Simulation summary

Within BEEF-vdW, MgZn2In2O6 (R3m, rhombohedral) (remark: doubtful: it includes the strain energy of another functional's geometry) is found to have an enthalpy of formation of -1.70 eV per atom.